First-principles data

Al$_5$PAs$_4$ (I$\bar{4}$), -4.5% biaxial strain in the (001) plane
functional: GGA-PBEsol
ε$_⊥$ (normal to the (001) plane): 4.358 %

GaIn$_2$Cu$_3$Se$_6$ (P$\bar{4}$m2), -0.5% biaxial strain in the (001) plane
functional: GGA-PBEsol
ε$_⊥$ (normal to the (001) plane): 0.642 %

Ti$_2$PbSrO$_6$ (P4/mmm), -3% biaxial strain in the (001) plane
functional: r²SCAN
ε$_⊥$ (normal to the (001) plane): 2.344 %

Al$_2$AsSb (P$\bar{4}$m2), +1% biaxial strain in the (001) plane
functional: GGA-PBEsol
ε$_⊥$ (normal to the (001) plane): -1.021 %

dizirconium silicide (Zr$_2$Si) (I4/mcm), +3% biaxial strain in the (001) plane
functional: GGA-PBEsol
ε$_⊥$ (normal to the (001) plane): -1.760 %

T′-phase praseodymium cuprate, +0.8% biaxial strain in the (001) plane
functional: GGA-PBE
ε$_⊥$ (normal to the (001) plane): -0.422 %

Pd$_2$BaCTe (P4mm), -3% biaxial strain in the (001) plane
functional: GGA-PBEsol
ε$_⊥$ (normal to the (001) plane): 3.660 %

CoCuBaAs$_2$ (I$\bar{4}$m2), -2% biaxial strain in the (001) plane
functional: GGA-PBE
ε$_⊥$ (normal to the (001) plane): 2.911 %

NbTaMgO$_6$ (P$\bar{4}$2$_1$m), -3.6% biaxial strain in the (001) plane
functional: GGA-PBEsol
ε$_⊥$ (normal to the (001) plane): 2.680 %

WLa$_2$O$_6$ (I$\bar{4}$2m), -2% biaxial strain in the (001) plane
functional: GGA-PBEsol
ε$_⊥$ (normal to the (001) plane): 2.037 %

HgCdO$_2$ (P4/mmm), +1.6% biaxial strain in the (001) plane
functional: GGA-PBE
ε$_⊥$ (normal to the (001) plane): -2.064 %

sodium bismuth sulfide (NaBiS$_2$) (I4$_1$/amd), +3% biaxial strain in the (001) plane
functional: GGA-PBEsol
ε$_⊥$ (normal to the (001) plane): -1.129 %

ZrHfGeSiO$_8$ (I$\bar{4}$), +1.6% biaxial strain in the (001) plane
functional: GGA-PBE
ε$_⊥$ (normal to the (001) plane): -1.404 %

Sn5STe4 (I4/mmm), -0.5% biaxial strain in the (001) plane
functional: GGA-PBE
ε$_⊥$ (normal to the (001) plane): 0.050 %

RuCuAl4 (P4/nmm), +1% biaxial strain in the (001) plane
functional: GGA-PBE
ε$_⊥$ (normal to the (001) plane): -0.970 %

chromium niobate (CrNbO$_4$) (I$\bar{4}$m2), +2% biaxial strain in the (001) plane
functional: r²SCAN
ε$_⊥$ (normal to the (001) plane): -1.869 %

SnHfSi$_2$O$_8$ (I$\bar{4}$m2), -3.6% biaxial strain in the (001) plane
functional: GGA-PBE
ε$_⊥$ (normal to the (001) plane): 2.665 %

Zn$_2$CdS$_3$ (I$\bar{4}$m2), +1% biaxial strain in the (001) plane
functional: GGA-PBE
ε$_⊥$ (normal to the (001) plane): -1.218 %

AlCu$_2$Ni (P2/m), -0.5% biaxial strain in the (001) plane
functional: GGA-PBE
remark: doubtful
ε$_⊥$ (normal to the (001) plane): 0.360 %

chromium nitride (CrN) (I4/mmm), +1% biaxial strain in the (001) plane
functional: GGA-PBEsol
ε$_⊥$ (normal to the (001) plane): -0.280 %

tetragonal silicon disulfide (I$\bar{4}$2d), +0.75% biaxial strain in the (001) plane
functional: LDA
ε$_⊥$ (normal to the (001) plane): -0.890 %

romarchite (tin monoxide), +2.4% biaxial strain in the (001) plane
functional: PBE+D3(BJ)
ε$_⊥$ (normal to the (001) plane): -1.765 %

RuTiSr$_2$O$_6$ (P4/mmm), +0.8% biaxial strain in the (001) plane
functional: GGA-PBEsol
ε$_⊥$ (normal to the (001) plane): -0.472 %

TiZrHf$_2$O$_8$ (P$\bar{4}$2m), -0.5% biaxial strain in the (001) plane
functional: LDA
ε$_⊥$ (normal to the (001) plane): 0.327 %

SnSi4Ge5 (I-4m2), -3.6% biaxial strain in the (001) plane
functional: GGA-PBE
ε$_⊥$ (normal to the (001) plane): 2.594 %

AlNi$_6$Pd (P4/mmm), -1.6% biaxial strain in the (001) plane
functional: GGA-PBEsol
ε$_⊥$ (normal to the (001) plane): 2.039 %

Ta$_5$Ge$_3$ (I4/mcm), -0.5% biaxial strain in the (001) plane
functional: r²SCAN
ε$_⊥$ (normal to the (001) plane): 0.412 %

HfZrO4 (I41/a), +3% biaxial strain in the (001) plane
functional: r²SCAN
ε$_⊥$ (normal to the (001) plane): -1.050 %

Pb4C3Ge (P-4m2), -1.5% biaxial strain in the (001) plane
functional: GGA-PBEsol
ε$_⊥$ (normal to the (001) plane): 1.869 %

HfZr3O8 (P-4m2), -1.5% biaxial strain in the (001) plane
functional: GGA-PBEsol
ε$_⊥$ (normal to the (001) plane): 0.697 %

NiW (P4/mmm), +0.8% biaxial strain in the (001) plane
functional: r²SCAN
ε$_⊥$ (normal to the (001) plane): -0.870 %

Ba2SnTiO6 (P4/mmm), +3% biaxial strain in the (001) plane
functional: GGA-PBE
ε$_⊥$ (normal to the (001) plane): -1.901 %